DFT results

- MgYSc(100) surface in P4/nmm, no. 129, 8.4 Å film: v2-sregTM DOS near E_F (about ±0.2 eV) 1.415 states/eV per atom